First-principles data

Within ωB97M-V/SMD//B3LYP-D4 with no outer waters, the aqueous [Ta(C6H10NO4)(OH)2(H2O)] complex (distorted pentagonal bipyramidal, singlet, ligand bound by 2 alcohol O, 1 amine N and 1 carboxyl O; ligand, in any protonation state: bicinate) is found to have a lowest Wiberg bond order from Ta to the ligand's alcohol O of 0.82, a highest Wiberg bond order from Ta to the ligand's alcohol O of 0.85, a Wiberg bond order from Ta to the ligand's carboxyl O of 0.44, a Wiberg bond order from Ta to the ligand's amine N of 0.35, a lowest Wiberg bond order from Ta to hydroxide of 0.82 and a highest Wiberg bond order from Ta to hydroxide of 0.83.